Computed values

Compound; Symmetry; Case; Functional; Remark; Result; observed
Nb1 Ru4 Ti3; P4/mmm; -; BLYP; -; density of states within about 0.4 eV of the Fermi level 0.678 states/eV per atom; -
Rh3 Ti5; Im-3m; Co atom occupying a Rh lattice site, 1 in 12; rMS-RPBEl; -; density of states within about 0.4 eV of the Fermi level 1.081 states/eV per atom; -
L12 MnNi3; Pm-3m; -; GAM; -; "density of states within about 0.4 eV of the Fermi level 0.984 states/eV per atom; spin polarisation near the Fermi level -43.61 %; largest spin moment on one atom 3.589 μB"; ordered moment = 3.2 μB (for Mn, ordered alloy)
Mo2Re2S7Se; Pm; neutral Mo vacancy (next to 5 S and 1 Se), 24-atom cell; HSE06+D3(BJ); -; density of states within about 0.4 eV of the Fermi level 0.313 states/eV per atom; -
Hf2 Se4 Sn1 Te2; P3m1; Bi atom occupying a Hf lattice site (next to 6 Se), 1 in 8; DFT (r2SCAN); -; density of states within about 0.4 eV of the Fermi level 0.260 states/eV per atom; -
Al1 B8 Mg2 Ta1; P6/mmm; neutral Ta vacancy, 48-atom cell; mTASK; -; density of states within about 0.4 eV of the Fermi level 0.112 states/eV per atom; -
Fe; Fm-3m; -; optB86b-vdW+SOC; doubtful; density of states within about 0.4 eV of the Fermi level 1.667 states/eV per atom; -
Ge4 Ni6 Sc1; P-6m2; In atom occupying a Ge lattice site (9-fold site), 1 in 12; HISS; doubtful: the average over energy may be far from the value at the Fermi level itself, and can even change the other way; density of states within about 0.4 eV of the Fermi level 0.330 states/eV per atom; -
Sn5Ge9; Imm2; As substituting for Ge (site 7 of 9), 1 in 18; DFT (r2SCAN); -; density of states within about 0.4 eV of the Fermi level 0.161 states/eV per atom; -
La2Ni3Pd2Au2; Fmm2; -; MS-PBEl; -; density of states within about 0.4 eV of the Fermi level 0.656 states/eV per atom; -
A15 V3Sb; Pm-3n; Sn atom occupying a Sb lattice site, 1 in 8; DFT (r2SCAN); -; density of states within about 0.4 eV of the Fermi level 0.803 states/eV per atom; -
ordered Ta1.5Nb0.5WRu; Pmm2; neutral W on the Ta site (site 1 of 3), 32-atom cell; DFT (r2SCAN); -; density of states within about 0.4 eV of the Fermi level 0.523 states/eV per atom; -
Cu4 Pd1; C2/m; neutral B at an interstitial site, 30-atom cell; r2SCAN+D3(BJ)-ATM; -; density of states within about 0.4 eV of the Fermi level 0.308 states/eV per atom; -
C5 Hf1 Ta2 Ti1 V1; Pm; -; SCAN+rVV10; -; density of states within about 0.4 eV of the Fermi level 0.309 states/eV per atom; -
Ge7 V10; P-31m; Al atom occupying a Ge lattice site (6-fold site), 14.3% Al; HISS; -; density of states within about 0.4 eV of the Fermi level 0.403 states/eV per atom; -
Cu1 Hf4 Ir3; Pmm2; neutral Ir vacancy (site 1 of 3), 32-atom cell; DFT (r2SCAN); -; density of states within about 0.4 eV of the Fermi level 0.602 states/eV per atom; -
Se8 Sn3 Zr1; P-1; -; rVV10; -; density of states within about 0.4 eV of the Fermi level 0.343 states/eV per atom; -
C1 Ge6 Si1; P1; -; BEEF-vdW; -; density of states within about 0.4 eV of the Fermi level 0.106 states/eV per atom; -
Nb1 Sb1 Zr1; Pnma; -; DFT (PBEsol); -; density of states within about 0.4 eV of the Fermi level 0.495 states/eV per atom; -
Ti2WAgAl8; P4mm; Cd substituting for Al (next to 8 Al and 4 W), 1 in 16; MS2; -; density of states within about 0.4 eV of the Fermi level 0.540 states/eV per atom; -
Mo6 Nb1; R-3; -; DFT (PBEsol); -; density of states within about 0.4 eV of the Fermi level 0.570 states/eV per atom; -
Al1 As2 Ga3 In2 Sb4; C222; -; DFT-LDA; -; density of states within about 0.4 eV of the Fermi level 0.401 states/eV per atom; -
Au2Ag; Cmcm; -; DFT (r2SCAN); -; density of states within about 0.4 eV of the Fermi level 0.262 states/eV per atom; -
B6 Sc1 V2; P6/mmm; -; DFT (PBEsol); -; density of states within about 0.4 eV of the Fermi level 0.311 states/eV per atom; -